Simulation summary

Calculations on a surface Ti atom (bonded to 8 Si, and to 2 N of the adsorbate; 1.8 Å below the adsorbate-free surface's top heavy atom) beside intact adsorbed N2 on clean C54-TiSi<sub>2</sub>(001) (coverage 0.64 per nm²) with r²SCAN ΔSCF on r²SCAN+rVV10 geometries (remark: its lab check passed, but had no case like this; the thin slab distorts; the surface is metastable, as it has a lower form; its calibration, in a metal, may not carry over; a bond of the surface opens) yield a Ti 2p3/2 BE (vs. E<sub>F</sub>, one-point calibration to experiment) of 454.18 eV.